Calculated properties

With vdW-DF-C09, we obtain for BaSrIrO4 (space group Cmmm) (remark: doubtful: it includes the strain energy of another functional's geometry) an energy relative to the Cmcm order of -7.109 meV/atom.

With WC, we obtain for TlInCuCl2Br2 (space group Cmmm) an energy relative to the Cmcm order of 0.843 meV/atom.

Calculations on Ta2NbC3 (space group I4/mmm) with SCAN (remark: doubtful: it includes the strain energy of another functional's geometry) yield an energy relative to the Cmcm order of -1.712 meV/atom.

With sX-LDA, we obtain for AgNCO (space group P-1) (remark: doubtful: it includes the strain energy of another functional's geometry) an energy relative to the Cmcm order of 34.10 meV/atom.